compound & symmetry & system & theory & remark & result \\
\hline
cubic ZrCo$_7$Pd$_{24}$ & Pm$\bar{3}$m & - & r2SCAN meta-GGA & - & formation energy -0.09 eV per atom \\
orthorhombic KAuCd$_2$ & Cmcm & - & r2SCAN meta-GGA & - & shear modulus 15 GPa; Young's modulus 38 GPa \\
monoclinic Fe$_7$Co$_4$Ga & C2/m & - & r2SCAN meta-GGA & - & volume 11.6 Å³ per atom \\
rhombohedral barium arsenate & R$\bar{3}$m & - & r2SCAN, quasi-harmonic to first order & - & mean Grüneisen parameter at 300 K by r2SCAN 1.73; thermal pressure coefficient at 300 K by r2SCAN 3.53 MPa/K \\
orthorhombic La$_2$Cu$_3$Zn$_2$ & Cmcm & - & r2SCAN+rVV10 & - & elongation of the equilibrium shape 1.01; flatness of the equilibrium shape 1.01; share of the equilibrium shape on its main form of face 37 %; mean surface energy of the equilibrium shape 1.21 J/m²; formation energy of a 5 nm particle -0.042 eV per atom; sphericity of the equilibrium shape 0.95 \\
orthorhombic BiCdS$_2$Cl & Pnma & - & r2SCAN+rVV10 & - & formation energy -0.84 eV per atom \\
tetragonal Hf$_3$Te & I$\bar{4}$ & - & r2SCAN meta-GGA & - & density 12.55 g/cm³; energy above competing phases 38 meV/atom; cohesive energy 5.79 eV/atom; states at Fermi level 0.58 per eV per atom \\
alpha-silver antimony sulfide & C2/c & face: (0 0 1), atoms: as cut & a search for surface states (r2SCAN+rVV10) & - & calculated part of the gap that surface states fill 0.87 eV; calculated reach of filled surface states into the gap 0.22 eV; calculated reach of empty surface states into the gap 0.65 eV \\
orthorhombic Pa$_3$Ni$_4$Si$_4$ & Immm & - & r2SCAN meta-GGA & - & calculated band gap 0.00 eV \\
NaCl-type thorium mononitride & - & - & r2SCAN meta-GGA & - & magnetic moment 0.00 μB per atom \\
monoclinic bismuth tungstate & C2/m & - & HSE06 hybrid DFT & - & calculated band gap 3.21 eV \\
rhombohedral YScO$_2$(01$\bar{1}$2) slab & R$\bar{3}$m & - & r2SCAN meta-GGA & on (01−12), next to Sc & barrier to splitting adsorbed H2 in r2SCAN 0.01 eV; energy of H2's fragments side by side in r2SCAN -1.78 eV; transition-state energy for splitting H2 in r2SCAN -0.09 eV \\